When Cl adatom defect on a suspended 1T-ZrS₂ monolayer is calculated with HSE06 (remark: such sites, shapes and spins missed their lab check), the height of the Cl atom above the sheet's outer atomic plane (charge 0) is 1.67 Å, the Bader charge of the Cl atom (charge 0) is -0.38 e, the net spin moment (charge -1) is 0.0 μB, the distance from the Cl atom to its nearest neighbour, Zr (charge -1) is 2.43 Å, the height of the Cl atom above the sheet's outer atomic plane (charge -1) is 1.82 Å and the Bader charge of the Cl atom (charge -1) is -0.61 e.